Computed values

r2SCAN+rVV10 run on amorphous SiO2 with 4.1 OH/nm², band of the O-H stretch of OH bonded to Si (2 modes per cell) at the reacting site after the step O-H* + O-HfBr3* → (O)2HfBr2* + HBr (earlier: HfBr4 binds at O-H and loses Br as HBr), cell area 1.5 nm² (remark: not checked against measurements; one small patch, and a learned potential made the glass; the product may have lower forms) finished: integrated IR absorption intensity per cell, polarised along the surface normal = 32 km/mol